DFT results

PBEsol at r2SCAN's lattice gives the Al_Si-Ge_Si associate in alpha-quartz SiO2 [P3221, no. 154] (q = -1, point group C1) a mean Al–O distance (defect Al to 4 O neighbours) of 1.742 Å.
HSE06 at r2SCAN's lattice predicts that an Al_Zn center in ZnGaInO4 [P2/m, no. 10] (Ga and Zn arranged in rows, Cs-symmetric defect in the +1 charge state) has a mean Al–O distance (defect Al to 4 O neighbours) of 1.814 Å.